Calculated properties

Calculations on the (100) surface of ZnAlON (Pca2₁, no. 29) (top layer ZnAlON, then ZnAlON) with r²SCAN yield an offset of occupied surface levels above the VB edge of 0.59 eV and an azimuthally averaged tensile surface stress of -1.6 N/m. Calculations on a native Sc interstitial (Scᵢ) in hexagonal delafossite copper scandium oxide with HSE (remark: further charges may be stable) yield an E(3+/2+) - E_VBM of 2.07 eV, an E_CBM - E(3+/2+) of 1.59 eV, an E(2+/+) - E_VBM of 2.19 eV, an E_CBM - E(2+/+) of 1.48 eV, an E(+/-) - E_VBM of 2.60 eV and an E_CBM - E(+/-) of 1.07 eV.